DFT results

Task: estimate the HLE17 result for LaAlTa2O8 (P2/m).
Answer: computed band gap 2.43 eV

Q: What does HSE06 give for monoclinic Hf$_{2}$TiZrN$_{4}$ (No. 10)?
A: The density of states within about 0.2 eV of the Fermi level is 0.320 states/eV per atom.

Task: estimate the LDA+U result for rhombohedral FeScF$_{6}$ (No. 148) (with the lattice vectors of FeAuF$_{6}$).
Answer: net moment 0.62 μB/atom

Task: estimate the LDA result for rhombohedral In$_{3}$Ga$_{2}$AsSb$_{4}$ (No. 160) (remark: without LO-TO splitting).
Answer: top optical phonon 243 cm-1